- Si(111) with one H bonded to every outermost Si atom, etch step (*Si)GeH2F + HF(g) → *SiH + GeH2F2(g) (HF breaking the last Ge-Si back bond), 1.15 nm² supercell: transition-state theory on RPBE//r2SCAN+rVV10 (remark: r2SCAN+rVV10 missed its lab check on barriers) common logarithm of the reaction frequency per free site in s⁻¹ at 25 °C, gas supplied at 1 Torr -25.1, common logarithm of the reaction frequency per free site in s⁻¹ at 250 °C, gas supplied at 1 Torr -13.2, common logarithm of the reaction frequency per free site in s⁻¹ at 600 °C, gas supplied at 1 Torr -6.8, log10 of the unimolecular rate constant in s⁻¹ at 25 °C, adsorbed state to transition state -17.7
- H-terminated Si0.5Ge0.5(100)-(2×1) with one H per dimer atom, etch step (*Ge)2Si(OH)2 + H2O(g) → (*Ge)Si(OH)3 + *GeH (H2O breaking the Si-Ge back bond; once the site has reacted with 1 H2O), fourfold-coordinated Si, initially 1.64/1.65 Å from its O neighbors and 2.38/2.39 Å from its Ge neighbors, 2.38 Å bond dissociates, 1.22 nm² simulation cell: transition-state theory on HSE06-D3(BJ)//r2SCAN+rVV10 with a ωB97M-V cluster correction (remark: r2SCAN+rVV10 missed its lab check on barriers; one random arrangement of the alloy) decadic logarithm of the barrier-crossing frequency per vacant site in s⁻¹ from the gas at 1 Torr and 25 °C -11.1, decadic logarithm of the barrier-crossing frequency per vacant site in s⁻¹ from the gas at 1 Torr and 250 °C -5.6, decadic logarithm of the barrier-crossing frequency per vacant site in s⁻¹ from the gas at 1 Torr and 600 °C -2.6, common logarithm of the rate coefficient in s⁻¹ for crossing the barrier from the adsorbed state at 25 °C -7.1, common logarithm of the rate coefficient in s⁻¹ for crossing the barrier from the adsorbed state at 250 °C 1.0, common logarithm of the rate coefficient in s⁻¹ for crossing the barrier from the adsorbed state at 600 °C 5.3
- otherwise H-covered 4H-SiC(000-1) with bilayer steps, reaction NH3(g) → NH2* + H* (dissociative adsorption; NH2 goes to the Si atom and H to the C atom) at an atom of a step's edge and a top atom bonded to it (bare Si and bare C), 2.62 nm² cell: transition-state theory on rev-vdW-DF2//r2SCAN+rVV10 (remark: r2SCAN+rVV10 missed its lab check on barriers) log10 of the number of barrier crossings per second per free site from the gas at 1 Torr, 1350 °C 4.6, log10 of the number of barrier crossings per second per free site from the gas at 1 Torr, 1600 °C 4.4, log10 of the rate coefficient in s⁻¹ for crossing the barrier out of the adsorbed state at 1100 °C 11.5, log10 of the rate coefficient in s⁻¹ for crossing the barrier out of the adsorbed state at 1350 °C 11.7, log10 of the rate coefficient in s⁻¹ for crossing the barrier out of the adsorbed state at 1600 °C 11.9
- H-covered In0.5Ga0.5P(001)-2×2, reaction In(CH3)3(g) + H* → In(CH3)2* + CH4(g) (exchange with a surface group; the molecule's C atom bonds to the surface group's H atom, and the rest of the molecule stays on the surface) at a surface P atom, one H on each dimer, 1.28 nm² cell: transition-state theory on rev-vdW-DF2//r2SCAN+rVV10 (remark: not checked against measurements; one random arrangement of the alloy) log10 of the number of barrier crossings per second per free site from the gas at 1 Torr, 400 °C 0.7, log10 of the number of barrier crossings per second per free site from the gas at 1 Torr, 550 °C 0.6, log10 of the number of barrier crossings per second per free site from the gas at 1 Torr, 700 °C 0.6, log10 of the rate coefficient in s⁻¹ for crossing the barrier out of the adsorbed state at 400 °C 7.0, log10 of the rate coefficient in s⁻¹ for crossing the barrier out of the adsorbed state at 550 °C 8.0, log10 of the rate coefficient in s⁻¹ for crossing the barrier out of the adsorbed state at 700 °C 8.7
- clean Si(001)-2×1, with one Ga atom just under the site, reaction SiH4(g) → SiH3* + H* (dissociative adsorption) at the two atoms of one dimer (bare Si and bare Si), 2.36 nm² cell: transition-state theory on RPBE//r2SCAN+rVV10 (remark: r2SCAN+rVV10 missed its lab check on barriers) log10 of the number of barrier crossings per second per free site from the gas at 1 Torr, 400 °C -0.5, log10 of the number of barrier crossings per second per free site from the gas at 1 Torr, 600 °C 0.3, log10 of the number of barrier crossings per second per free site from the gas at 1 Torr, 800 °C 0.8, log10 of the number of barrier crossings per second per free site from the gas at 1 Torr, 1000 °C 1.2
- clean Si(001)-(2×1) with a subsurface As atom under the reaction site, reaction SiH2Cl2(g) → SiHCl2* + H* (dissociative adsorption) at the two atoms of one dimer (bare Si and bare Si), 2.36 nm² supercell: transition-state theory on rev-vdW-DF2//r2SCAN+rVV10 (remark: r2SCAN+rVV10 missed its lab check on barriers) log10 of the number of barrier crossings per second per free site from the gas at 1 Torr, 400 °C 1.0, log10 of the number of barrier crossings per second per free site from the gas at 1 Torr, 600 °C 1.1, log10 of the number of barrier crossings per second per free site from the gas at 1 Torr, 800 °C 1.2, log10 of the number of barrier crossings per second per free site from the gas at 1 Torr, 1000 °C 1.3, log10 of the rate coefficient in s⁻¹ for crossing the barrier out of the adsorbed state at 400 °C 9.9, log10 of the rate coefficient in s⁻¹ for crossing the barrier out of the adsorbed state at 600 °C 10.4
- otherwise bare β2(2×4)-reconstructed GaAs(001) surface, reaction AsH3(g) + CH3* → AsH2* + CH4(g) (exchange with a surface group; the molecule's H atom bonds to the surface group's C atom, and the rest of the molecule stays on the surface) at a surface Ga atom at the trench's edge, H on an adjacent As, 2.55 nm² surface cell: transition-state theory on ωB97M-V//r2SCAN+rVV10 (remark: not checked against measurements) log10 of the number of barrier crossings per second per free site from the gas at 1 Torr, 400 °C -5.5, log10 of the number of barrier crossings per second per free site from the gas at 1 Torr, 550 °C -4.1, log10 of the number of barrier crossings per second per free site from the gas at 1 Torr, 700 °C -3.1, log10 of the rate coefficient in s⁻¹ for crossing the barrier out of the adsorbed state at 400 °C 0.0, log10 of the rate coefficient in s⁻¹ for crossing the barrier out of the adsorbed state at 550 °C 2.1, log10 of the rate coefficient in s⁻¹ for crossing the barrier out of the adsorbed state at 700 °C 3.7
- α-cristobalite SiO2(101) with 4.9 single silanols per nm², reaction O-Mo(NMe2)3* + H2O → O-Mo(NMe2)2(OH)* + HNMe2 (co-reactant's ligand exchange; following O-H* + Mo(NMe2)4 → O-Mo(NMe2)3* + HNMe2; the grafted Mo is bonded to one O of the surface), 1.63 nm² cell: transition-state theory on ωB97M-V//r2SCAN+rVV10 (remark: r2SCAN+rVV10 missed its lab check on barriers; a lower path may exist; the products lie above the transition state) log10 of the number of barrier crossings per second per free site from the gas at 1 Torr, 200 °C 4.3, log10 of the number of barrier crossings per second per free site from the gas at 1 Torr, 300 °C 3.7, log10 of the number of barrier crossings per second per free site from the gas at 1 Torr, 400 °C 3.3, log10 of the rate coefficient in s⁻¹ for crossing the barrier out of the adsorbed state at 100 °C 9.2, log10 of the rate coefficient in s⁻¹ for crossing the barrier out of the adsorbed state at 200 °C 9.7, log10 of the rate coefficient in s⁻¹ for crossing the barrier out of the adsorbed state at 300 °C 10.1
- clean Si(001)-(2×1) with a subsurface Sn atom under the reaction site, reaction SiH2Cl2(g) → SiHCl2* + H* (dissociative adsorption) at the two atoms of one dimer (bare Si and bare Si), 2.36 nm² supercell: transition-state theory on rev-vdW-DF2//r2SCAN+rVV10 (remark: r2SCAN+rVV10 missed its lab check on barriers) log10 of the number of barrier crossings per second per free site from the gas at 1 Torr, 400 °C 1.7, log10 of the number of barrier crossings per second per free site from the gas at 1 Torr, 600 °C 1.6, log10 of the number of barrier crossings per second per free site from the gas at 1 Torr, 800 °C 1.7, log10 of the number of barrier crossings per second per free site from the gas at 1 Torr, 1000 °C 1.7, log10 of the rate coefficient in s⁻¹ for crossing the barrier out of the adsorbed state at 400 °C 10.7, log10 of the rate coefficient in s⁻¹ for crossing the barrier out of the adsorbed state at 600 °C 11.1
- H-terminated GaN(0001), reaction GeH4(g) + H* → GeH3* + H2(g) (exchange with a surface group; the molecule's H atom bonds to the surface group's H atom, and the rest of the molecule stays on the surface) at a surface Ga atom, H coverage of 3/4 monolayer, surface supercell of 1.05 nm²: transition-state theory on RPBE//r2SCAN+rVV10 (remark: not checked against measurements) log10 of the number of barrier crossings per second per free site from the gas at 1 Torr, 700 °C -3.9, log10 of the number of barrier crossings per second per free site from the gas at 1 Torr, 900 °C -2.5, log10 of the number of barrier crossings per second per free site from the gas at 1 Torr, 1100 °C -1.5
- fluorinated α-Al2O3(0001) with 15.3 F/nm², ligand transfer F* + SiCl4 → Cl* + SiFCl3, which hands Cl to a top Al atom (originally bonded to 3 O and 3 F), 1.37 nm² supercell: transition-state theory on HSE06-D3(BJ)//r2SCAN+rVV10 (remark: r2SCAN+rVV10 missed its lab check on barriers; a higher saddle may lie on the way; a surface atom is also pulled from its site) common logarithm of the reaction frequency per free site in s⁻¹ at 150 °C, gas supplied at 1 Torr -32.5, common logarithm of the reaction frequency per free site in s⁻¹ at 250 °C, gas supplied at 1 Torr -25.9, common logarithm of the reaction frequency per free site in s⁻¹ at 350 °C, gas supplied at 1 Torr -21.4, log10 of the unimolecular rate constant in s⁻¹ at 150 °C, adsorbed state to transition state -26.2, log10 of the unimolecular rate constant in s⁻¹ at 250 °C, adsorbed state to transition state -18.8, log10 of the unimolecular rate constant in s⁻¹ at 350 °C, adsorbed state to transition state -13.8
- hydroxylated anatase-phase TiO2 (001), terminal OH site density 4.7 per nm², reaction O-H* + HfCl4 → O-HfCl3* + HCl (first ligand exchange), 1.28 nm² supercell: transition-state theory on ωB97M-V//r2SCAN+rVV10 (remark: r2SCAN+rVV10 missed its lab check on barriers; a lower path may exist) log10 of the number of barrier crossings per second per free site from the gas at 1 Torr, 400 °C 4.3, log10 of the rate coefficient in s⁻¹ for crossing the barrier out of the adsorbed state at 100 °C 2.4, log10 of the rate coefficient in s⁻¹ for crossing the barrier out of the adsorbed state at 200 °C 4.6, log10 of the rate coefficient in s⁻¹ for crossing the barrier out of the adsorbed state at 300 °C 6.0, log10 of the rate coefficient in s⁻¹ for crossing the barrier out of the adsorbed state at 400 °C 7.0
- clean Ge(001)-2×1, reaction BH3(g) → BH2* + H* (dissociative adsorption; BH2 goes to the Ge atom and H to the Sn atom) at neighbouring atoms of two dimers in one row (bare Ge and bare Sn), 2.56 nm² cell: transition-state theory on HSE06-D3(BJ)//r2SCAN+rVV10 (remark: r2SCAN+rVV10 missed its lab check on barriers; a higher saddle may lie on the way) log10 of the number of barrier crossings per second per free site from the gas at 1 Torr, 400 °C 4.8, log10 of the number of barrier crossings per second per free site from the gas at 1 Torr, 500 °C 4.5, log10 of the rate coefficient in s⁻¹ for crossing the barrier out of the adsorbed state at 300 °C 4.0, log10 of the rate coefficient in s⁻¹ for crossing the barrier out of the adsorbed state at 400 °C 5.4, log10 of the rate coefficient in s⁻¹ for crossing the barrier out of the adsorbed state at 500 °C 6.4
- m-ZrO2(-111) surface hydroxylated with 4.5 bridge-bonded OH per nm², reaction O-Zr(NMe2)3* + H2O → O-Zr(NMe2)2(OH)* + HNMe2 (co-reactant's ligand exchange; following O-H* + Zr(NMe2)4 → O-Zr(NMe2)3* + HNMe2; the grafted Zr is bonded to two O of the surface), 1.33 nm² supercell: transition-state theory on rev-vdW-DF2//r2SCAN+rVV10 (remark: r2SCAN+rVV10 missed its lab check on barriers; a higher saddle may lie on the way; the barrier may be largely the molecule's release from another site) log10 of the number of barrier crossings per second per free site from the gas at 1 Torr, 200 °C 0.8, log10 of the number of barrier crossings per second per free site from the gas at 1 Torr, 300 °C 1.0, log10 of the number of barrier crossings per second per free site from the gas at 1 Torr, 400 °C 1.1, log10 of the rate coefficient in s⁻¹ for crossing the barrier out of the adsorbed state at 100 °C -2.1, log10 of the rate coefficient in s⁻¹ for crossing the barrier out of the adsorbed state at 200 °C 1.0, log10 of the rate coefficient in s⁻¹ for crossing the barrier out of the adsorbed state at 300 °C 3.0
- (2×1) Ge(100) with one hydrogen atom chemisorbed on each atom of the surface dimers, etch step (*Ge)2(*GeH)GeH + H2(g) → (*Ge)(*GeH)GeH2 + *GeH (H2 breaking the Ge-Ge back bond), cell area 1.28 nm²: transition-state theory on HSE06-D3(BJ)//r2SCAN+rVV10 (remark: r2SCAN+rVV10 missed its lab check on barriers) decadic logarithm of the barrier-crossing frequency per vacant site in s⁻¹ from the gas at 1 Torr and 25 °C -38.0, decadic logarithm of the barrier-crossing frequency per vacant site in s⁻¹ from the gas at 1 Torr and 250 °C -19.4, decadic logarithm of the barrier-crossing frequency per vacant site in s⁻¹ from the gas at 1 Torr and 600 °C -9.4
- (100) surface of β-ZrF4, ligand transfer F* + CCl4 → Cl* + CFCl3, which hands Cl to a top Zr atom (originally bonded to 6 F), 1.54 nm² supercell: transition-state theory on r2SCAN+rVV10 (remark: this method missed its lab check on barriers) common logarithm of the reaction frequency per free site in s⁻¹ at 150 °C, gas supplied at 1 Torr 1.3, common logarithm of the reaction frequency per free site in s⁻¹ at 250 °C, gas supplied at 1 Torr 1.3, common logarithm of the reaction frequency per free site in s⁻¹ at 350 °C, gas supplied at 1 Torr 1.4, log10 of the unimolecular rate constant in s⁻¹ at 150 °C, adsorbed state to transition state 6.4, log10 of the unimolecular rate constant in s⁻¹ at 250 °C, adsorbed state to transition state 7.6, log10 of the unimolecular rate constant in s⁻¹ at 350 °C, adsorbed state to transition state 8.4
- clean a-HfO2, etch step CHF3(g) → CF2 (near the surface, with no covalent bond to it) + F (on 1 Hf) + H (on 1 O) (CHF3 breaking its C-F bond), 1.19 nm² supercell: transition-state theory on HSE06-D3(BJ)//r2SCAN+rVV10 (remark: not checked against measurements; one patch of a glass that a learned potential made) common logarithm of the reaction frequency per free site in s⁻¹ at 250 °C, gas supplied at 1 Torr 3.9, common logarithm of the reaction frequency per free site in s⁻¹ at 600 °C, gas supplied at 1 Torr 3.4, log10 of the unimolecular rate constant in s⁻¹ at 25 °C, adsorbed state to transition state 4.5, log10 of the unimolecular rate constant in s⁻¹ at 250 °C, adsorbed state to transition state 8.1, log10 of the unimolecular rate constant in s⁻¹ at 600 °C, adsorbed state to transition state 10.0
- InP(100)-(2×2), ending in P dimers with one H each, etch step *PH + HI(g) → I (on 1 P) + *PH-H (HI splitting its H-I bond), 1.39 nm² cell: transition-state theory on RPBE//r2SCAN+rVV10 (remark: not checked against measurements; a lower path may exist) common logarithm of the reaction frequency per free site in s⁻¹ at 25 °C, gas supplied at 1 Torr -11.6, common logarithm of the reaction frequency per free site in s⁻¹ at 250 °C, gas supplied at 1 Torr -5.5, common logarithm of the reaction frequency per free site in s⁻¹ at 600 °C, gas supplied at 1 Torr -2.2
- (01-12) face of α-AlF3 after addition of one AlF3 formula unit, ligand transfer F* + Al(CH3)3 → CH3* + AlF(CH3)2, which hands CH3 to the added Al atom (originally bonded to 5 F), 1.92 nm² supercell: transition-state theory on RPBE//r2SCAN+rVV10 (remark: r2SCAN+rVV10 missed its lab check on barriers; a higher saddle may lie on the way; much of the barrier may be the way back from a partly reacted state; the barrier may be largely the molecule's release from another site; the products lie above the transition state) common logarithm of the reaction frequency per free site in s⁻¹ at 350 °C, gas supplied at 1 Torr -2.9, log10 of the unimolecular rate constant in s⁻¹ at 150 °C, adsorbed state to transition state 4.6, log10 of the unimolecular rate constant in s⁻¹ at 250 °C, adsorbed state to transition state 6.5, log10 of the unimolecular rate constant in s⁻¹ at 350 °C, adsorbed state to transition state 7.8
- β-Si3N4(0001) with 6.0 × 10¹⁴ NH2/cm² and 6.0 × 10¹⁴ NH/cm², etch step (*N)2(*NH)ZrF + H2O(g) → (*N)2ZrF(OH)···*NH2 (H2O adding across the Zr-N back bond (to *NH); Zr in place of the reacting Si atom; the site also has a dative bond to *NH), cell area 1.50 nm²: transition-state theory on r2SCAN+rVV10 (remark: this method missed its lab check on barriers) decadic logarithm of the barrier-crossing frequency per vacant site in s⁻¹ from the gas at 1 Torr and 250 °C 4.9, decadic logarithm of the barrier-crossing frequency per vacant site in s⁻¹ from the gas at 1 Torr and 600 °C 3.5, common logarithm of the rate coefficient in s⁻¹ for crossing the barrier from the adsorbed state at 25 °C 6.8, common logarithm of the rate coefficient in s⁻¹ for crossing the barrier from the adsorbed state at 250 °C 9.5, common logarithm of the rate coefficient in s⁻¹ for crossing the barrier from the adsorbed state at 600 °C 10.9